DFT results

compound & case & theory & remark & result \\
\hline
the reaction CH3OH* → CH2OH* + H* on Mo(321) precovered with 3.0 (CH3)3CN per nm² & 1.67 nm² cell & r2SCAN+rVV10//rev-vdW-DF2 & the same calculation in rev-vdW-DF2 missed its lab check on clean surfaces' barriers; the layer has a lower arrangement that the search missed; the layer rearranges into a higher form than its reference, and a lower one may exist; the search may have missed a lower arrangement of the layer & activation energy from the adsorbed reactant 0.92 eV; activation energy of the reverse reaction from the separately adsorbed products 1.83 eV \\
amorphous In-Ga-Zn-O (In:Ga:Zn = 4:2:3) & O vacancy (charge +1; the missing O was bonded to 1 In, 1 Ga and 1 Zn; nearest metals Ga at 1.9 Å, Zn at 2.3 Å, In at 2.6 Å, Zn at 3.0 Å and In at 3.5 Å) & hybrid DFT (HSE06) & not checked against measurements; a learned potential made the glass; it may ionize in a larger cell & excess energy over the mean of the next higher and next lower charge states (positive means never the ground state) 0.49 eV \\
diffusion of the interstitial Al along the Σ5 (310)[001] symmetric tilt grain boundary in rock-salt TiN & - & RPBE & not checked against measurements & energy barrier to migration along [001] 3.35 eV; energy barrier to migration along [1-30] 3.21 eV; minimum migration barrier over directions, relative to the bulk value 1.46 eV; migration barrier in the easiest direction minus the bulk's, plus the segregation energy -4.70 eV \\
A-La₂O₃ & Al dopant on a La site neighboring a Ge dopant on a La site, charge 0, spin 1/2, about C1 symmetry, nucleus: O with 5 La at 2.46 to 2.87 Å, 2.96 Å from the atom with the most spin & DD-PBE0 on HSE06 geometries & this charge is never the stable one & ¹⁷O Fermi contact term -18.3 MHz; ¹⁷O dipolar hyperfine coupling T (A∥ = a_iso + 2T) -7.58 MHz; ¹⁷O nuclear quadrupole coupling e²Qq/h 0.89 MHz; ∫(ρ↑ − ρ↓) dV over the atom's Voronoi cell 0.053 electrons \\